Simulation summary

Task: estimate the r2SCAN+U result for CrFe<sub>3</sub>Li<sub>4</sub>O<sub>8</sub> (R-3m).
Answer: computed least direct gap 1.86 eV

Task: estimate the r2SCAN+D4 result for GeSiF<sub>8</sub> (P-43m).
Answer: computed least direct gap 7.28 eV